Simulation summary

crystal; symmetry; system; theory; result
FeTaF6; Fm-3m; -1% uniaxial strain along [001]; r2SCAN meta-GGA; volume 16.3 Å³/atom
hexagonal Fr6Se2IBr; P-6m2; -1% (0001) biaxial strain; PET-MAD-S 1.6 (machine-learned potential); volume 58.5 Å³/atom
rhombohedral CaYSeS; R3m; -; HSE06 hybrid DFT; "elastic constant C13 48.42 GPa; elastic constant C33 117.2 GPa; elastic constant C44 60.17 GPa; Poisson's ratio (Hill average) 0.231; longitudinal speed of sound in a polycrystal 5.586 km/s; transverse speed of sound in a polycrystal 3.306 km/s"
orthorhombic MoPd3; Pmm2; -; rev-vdW-DF2; "density of states within about 0.2 eV of the Fermi level 1.134 states/eV per atom; mean Fermi velocity 3.042 10⁵ m/s"